Calculated properties

Compound  Space group  Case  Functional  Result
Nb  Im-3m, cubic  Nb vacancy at the 1/2⟨111⟩ screw dislocation line, b = 1/2⟨111⟩, line direction ⟨111⟩, defect spacing of 8.5 Å along the line  PBEsol  separation between the most favourable binding site and the centre of the dislocation core 1.8 Å; Voronoi excess volume of its most favourable core site before segregation 2.7 %
GaN  P63mc, hexagonal  V_Ga at the perfect basal screw dislocation, Burgers vector 1/3⟨11-20⟩, line along ⟨11-20⟩, core structure: shuffle set, in the middle of a six-membered ring, one defect per 12.7 Å of line  r²SCAN  distance of the lowest-energy site from the dislocation core centre, charge state 0 1.7 Å